DFT results

With r²SCAN, we obtain for Cs5ClI4 (Immm) (on the lattice of Rb5ClI4) a mean nearest-neighbour (NN) spacing of 3.574 Å and an average distance from the Cs site to its 6 nearest neighbors of 3.636 Å.

Calculations on ordered Pb2ZnS1.5Se1.5 (No. 156) with DFT-LDA yield an average electron effective mass of 0.55 m_0.

With r²SCANh, we obtain for ordered Cd0.25Zn0.75Se0.75Te0.25 (No. 8) a calculated electronic band gap of 1.40 eV.

With r²SCAN, we obtain for B3 MgTe an average high-frequency dielectric constant of 4.957, a directionally averaged long-wavelength refractive index of 2.226 and a birefringence Δn (n_e − n_o) of 0.000.

Calculations on ScAlO3 (No. 161) with GGA-PBEsol yield a calculated direct band gap of 4.863 eV.

Calculations on CaAgBi (No. 216) with PET-OMAD-S (machine-learned potential) yield an arithmetic mean of the Voigt and Reuss shear moduli of 23.24 GPa, a VRH-averaged elastic modulus E of 59.80 GPa, a C11 of 69.75 GPa, a C12 of 35.25 GPa, a C44 of 28.37 GPa and a Poisson's ratio (Hill) of 0.287.

Calculations on HgZn3STe3 (R3m) with r²SCAN (remark: without LO-TO splitting) yield a highest Γ-point phonon frequency of 304 1/cm.

Calculations on Ta2GaGe (R3m) with PET-OMAD-S (machine-learned potential) yield a volume per atom of 16.5 Å³/atom.

Calculations on Ti3W2Ru (No. 123) with SOGGA11 yield a volume per atom of 15.9 Å³/atom.

With GGA-PBEsol, we obtain for Ge2Si (No. 156) (ε_biax = -2.25% in the (0001) plane) a volume per atom of 21.0 Å³/atom.

With GGA-PBEsol, we obtain for Ag2ZnSiTe4 (No. 121) an arithmetic mean of the Voigt and Reuss shear moduli of 16.58 GPa, a VRH-averaged elastic modulus E of 44.81 GPa, a C11 of 62.61 GPa, a C12 of 41.74 GPa, a C13 of 44.14 GPa and a C33 of 67.97 GPa.

With GGA-PBEsol, we obtain for C40 WSi2 (under uniaxial strain of +1% in the [1-100] direction, other dimensions fixed) a lowest optical phonon frequency at Γ (imaginary shown as negative) of 152.9 1/cm.

With GGA-PBEsol, we obtain for SnSiO4 (P63) an E_form of -2.06 eV per atom.

Calculations on Si4C3Ge (No. 25) (ε_biax = -1% in the (001) plane) with rev-vdW-DF2 (remark: doubtful) yield a strain energy of 2.431 meV per atom.

Calculations on BeO2 (No. 205) with N12 yield a lowest optical phonon frequency at Γ (imaginary shown as negative) of 381.7 1/cm, an average high-frequency dielectric constant of 3.560, a directionally averaged long-wavelength refractive index of 1.887 and a birefringence Δn (n_e − n_o) of 0.000.

Calculations on KScSe2 (No. 160) with r²SCAN yield a volume per atom of 26.3 Å³/atom.

With HSE, we obtain for Ta3NbCN3 (No. 6) a calculated electronic band gap of 0.00 eV.

Calculations on PtGe2 (No. 58) (ε_biax = +2% in the (001) plane) with HISS yield a calculated electronic band gap of 0.00 eV. Experimentally, unstrained PtGe2 (Pnnm) has a band gap of 0 eV (metallic, no gap).

Calculations on CuYIn (P63/mmc) with HISS yield a density of electronic states g(E) within roughly 0.2 eV on either side of the Fermi level of 0.388 states/eV per atom, an arithmetic mean of the Voigt and Reuss shear moduli of 45.41 GPa, a VRH-averaged elastic modulus E of 112.8 GPa, a Poisson's ratio (Hill) of 0.242, a polycrystalline longitudinal sound velocity of 4.434 km/s and an aggregate shear-wave velocity V_S of 2.588 km/s.

With GGA-PBEsol, we obtain for InTe (Fm-3m) a density of electronic states g(E) within roughly 0.4 eV on either side of the Fermi level of 0.400 states/eV per atom.

With GW (G0W0 from HSE06), we obtain for NaNCO (No. 63) a calculated direct band gap of 8.768 eV.

Calculations on GdOF (No. 129) with HSE yield a volume per atom of 12.3 Å³/atom.

Calculations on ordered MgPbSe0.5Te1.5 (No. 115) with r²SCAN (remark: without LO-TO splitting) yield a highest Γ-point phonon frequency of 263 1/cm.

Calculations on Mg2Cd4ZnS7 (No. 160) with vdW-DF-C09 (remark: doubtful: it includes the strain energy of another functional's geometry) yield an E_form of -0.96 eV per atom.

With r²SCAN, we obtain for Ti4CdAg (No. 123) an E_form of -0.07 eV per atom.

With HSE, we obtain for Cd2Zn4SeS5 (No. 1) (uniaxial strain ∥ [001]: +1%) a calculated electronic band gap of 2.61 eV.

Calculations on L21 ScCu2Ga with GGA-PBEsol yield a density of electronic states g(E) within roughly 0.2 eV on either side of the Fermi level of 0.338 states/eV per atom, a ⟨v_F⟩ of 6.148 10⁵ m/s, a Drude ħω_p (rms average over x, y and z) of 5.073 eV and a bulk resistivity × MFP, directional mean of 12.59 10⁻¹⁶ Ω m².

Calculations on YZnPO (No. 166) (applied [1-100]–[11-20] shear of +4.5%) with GGA-PBEsol (remark: without LO-TO splitting) yield a highest Γ-point phonon frequency of 459 1/cm.

Calculations on RbCdP (P-6m2) with v2-sregTM (remark: doubtful: the gap is so narrow that the bands may be inverted) yield a hole effective mass (harmonic mean over directions) of 0.213 m_0.

Calculations on Ta3Ru (No. 223) with r²SCAN+SOC yield an E_form of -0.30 eV per atom.

With PET-OMat-S (machine-learned potential), we obtain for BaAg2O2 (No. 141) a lowest optical phonon frequency at Γ (imaginary shown as negative) of 37.78 1/cm.

With rev-vdW-DF2, we obtain for ordered TaAs1.25P0.75 (No. 1) a calculated electronic band gap of 0.00 eV.